DFT results

monoclinic BiSbTe₃ (P2/m), Znᵢ defect, ordered alloy by DD-RSH-CAM -> Zn–Te nearest-neighbour bond length for charge +2 2.59 Å, Zn–Sb nearest-neighbour bond length for charge 0 2.65 Å